clean Si(001)-2×1, band of the wag of SiH2 bonded to two Ge (one mode per cell) at the reacting site after the step SiH2(g) → SiH2* (at the two atoms of one dimer (bare Ge and bare Ge)), 2.4 nm² cell by GGA-PBEsol (remark: not checked against measurements; the product may have lower forms; rough, from few k-points) -> infrared intensity per cell, sum of the two in-plane polarizations 31 km/mol
Q³ α-cristobalite SiO2(101) surface (4.9 SiOH nm⁻²), band of the twist of CH2 bonded to C and N (mixed with the rock of CH3 bonded to C; the lower in wavenumber of 2 such; one mode per cell) at the reacting site after the step O-H* + Hf(NEtMe)4 → O-Hf(NEtMe)3* + HNEtMe, 1.6 nm² cell by rev-vdW-DF2 (remark: not checked against measurements; the product may have lower forms) -> integrated IR absorption intensity per cell, polarised along the surface normal 1.6 km/mol